DFT results

r²SCAN gives B$_{2}$Be$_{7}$Cu (P4mm) a shear modulus of 145 GPa and a Young's modulus of 328 GPa.